Calculated properties

r²SCAN+rVV10 gives InSb2Se3S3 (space group P-3m1) a theoretical density of 4.95 g/cm^3, an energy above the convex hull of competing phases of 114 meV/atom, an E_coh of 3.12 eV atom⁻¹ and a total density of states (TDOS) at EF of 0.08 per eV per atom.
r2SCAN gives Fe₁₅Pd₄₄C (space group P4/m, tetragonal) an enthalpy of formation of -0.08 eV atom⁻¹.
r2SCAN predicts that the (010) surface of LuWO₄Cl (space group P-1, triclinic) (remark: perhaps lowered by a distortion) has a surface formation energy of 0.50 J/m^2.
r2SCAN gives Mg₂Pd₆B (space group Fm-3m, cubic) a computed band gap of 0.00 eV.